Simulation summary

compound; theory; remark; result
film of hexagonal YB₂(112̄0) on orthorhombic GeSe(100); r²SCAN+rVV10; this method failed a lab check: work of separation; work of separation 1.53 J/m²
film of orthorhombic ZrPtGe(100) on cubic LaMg(100), fit 2; r²SCAN+rVV10; -; "work of separation 3.20 J/m²; shortest distance across 2.93 Å; contact potential 2.56 eV"